DFT results

CoRh2Au (I-4m2); SevenNet-l3i5 (machine-learned potential); elastic tensor component C11: 210.0 GPa; elastic tensor component C12: 225.8 GPa; elastic tensor component C13: 171.9 GPa; elastic tensor component C33: 283.4 GPa; elastic tensor component C44: 60.81 GPa
O3Y2Zr (I4/mmm); WC (remark: doubtful); density of states within about 0.2 eV of the Fermi energy: 0.338 states/eV per atom
CoAl2 (P-62m); DFT-PBEsol; frequency of the lowest Γ-point optical mode (negative values denote imaginary frequencies): 156.0 1/cm
Ge3S2Se3Sn2 (R3m), -0.75% uniaxial strain along [0001]; DFT-r2SCAN; ⟨ε⊥⟩: 0.185 %
Cs2MoOBr5 (I4mm), -3% biaxial strain in the (001) plane; PBEsol+U; net magnetic moment μ: 0.1 μB/atom
CuIr2Mo (I4/mmm); DFT-PBEsol; formation energy from the elements: -0.1 eV/atom
GeMgN2 (R3m); DFT-r2SCAN (remark: doubtful); directional harmonic mean hole mass ⟨1/mh*⟩⁻¹: 0.561 m_e
rock-salt PbSe, -2.4% biaxial strain in the (110) plane; DFT-r2SCAN; theoretical lowest direct band-gap energy E_dir: 0.492 eV [lab value: unstrained PbSe (rocksalt, Fm-3m): smallest direct gap 0.29 eV (300 K, direct)]
BMgRh3 (Pm-3m); MACE-MPA-0 (machine-learned potential); Voigt–Reuss–Hill shear modulus: 81.73 GPa; Young's modulus E in the Hill approximation: 211.3 GPa; elastic tensor component C11: 320.6 GPa; elastic tensor component C12: 94.78 GPa; elastic tensor component C44: 65.67 GPa; Poisson's ratio from the Hill-averaged bulk and shear moduli: 0.293
Al2Co3Fe3V4 (I4/mmm); optPBE-vdW; formation energy from the elements: -0.3 eV/atom
Al2GaNP2 (Imm2); LAK; average volume per atom: 17 Å³/atom
Al2CaMgPd2 (P-3m1); PET-OMAD-S (machine-learned potential); elastic tensor component C44: 28.54 GPa; Poisson's ratio from the Hill-averaged bulk and shear moduli: 0.289; longitudinal sound velocity vl (polycrystalline): 4.830 km s⁻¹; transverse sound velocity vt of the polycrystalline aggregate: 2.629 km s⁻¹; Debye temperature from elastic constants: 327.2 K
Fe2NiRe (P4/mmm), at 2.5 GPa; PET-OMat-S (machine-learned potential) (remark: doubtful: it relaxed to a cell whose proportions differ from the given one's by over 8%); frequency of the lowest Γ-point optical mode (negative values denote imaginary frequencies): 125.3 1/cm
MoPTi (Pmmn); DFT-PBEsol; formation energy from the elements: -0.8 eV/atom
F4La2Se2Sr (I4/mmm); r²SCAN+D3(BJ); electron effective mass: 0.54 m_e
La2Zr2O5Te2 (I4/mmm); DFT (LDA); theoretical lowest direct band-gap energy E_dir: 0.759 eV
CoNi2 (I4/mmm), +1% biaxial strain in the (001) plane; DFT-HSE06; theoretical band gap: 0.0 eV
Co5Pt (Cmmm); DFT-PBEsol; density of states within about 0.2 eV of the Fermi energy: 1.104 states/eV per atom; near-EF spin polarization: -68.44 %; Voigt–Reuss–Hill shear modulus: 116.3 GPa; Young's modulus E in the Hill approximation: 301.1 GPa; maximum local spin moment: 1.724 μB; Poisson's ratio from the Hill-averaged bulk and shear moduli: 0.294
LiNaRaSe4Sn (I-4), +3.6% uniaxial strain along [001]; DFT-r2SCAN; frequency of the lowest Γ-point optical mode (negative values denote imaginary frequencies): 55.92 1/cm; mean electronic dielectric constant ε∞: 4.896; n∞ (orientational average): 2.213; Δn (ne − no): -0.003
As4BeHgPb2 (I-42m), on the lattice of BeHgSn2As4; PET-MAD-S 1.6 (machine-learned potential); frequency of the lowest Γ-point optical mode (negative values denote imaginary frequencies): 36.56 1/cm
rock-salt CsF (Fm-3m), +1.5% biaxial strain in the (001) plane; r²SCAN+SOC; directional harmonic mean hole mass ⟨1/mh*⟩⁻¹: 1.865 m_e
CdPb3S2Se2 (R3m), +3.6% shear strain between [11-20] and [1-100]; DFT-HSE06; theoretical band gap: 1.0 eV
Pb4SnTe5 (R-3m); DFT-r2SCAN; formation energy from the elements: -0.5 eV/atom
Al3As5B2 (Imm2), -3% biaxial strain in the (100) plane; DFT-HSE06; theoretical lowest direct band-gap energy E_dir: 1.327 eV; strain energy per atom: 25.60 meV atom⁻¹; mean in-plane stress σ∥ (positive = tensile): -7.457 GPa